{"compound": "SiO2 on Si(001)", "system": "Si dangling bond (backed by three Si, a centre of the Pb family) near the interface, 0.9 Å into the Si from interface 1, total charge 0, reaction: Si-H + H2O → Si-OH + H2", "method": "HISS + transition-state theory with a kT/h prefactor", "remark": "one path at one site in one model; not checked against measurements", "log10 of the zero-point-corrected reverse rate per second (at 125 °C)": -14.5, "log10 of the zero-point-corrected reverse rate per second (at 400 °C)": -3.1}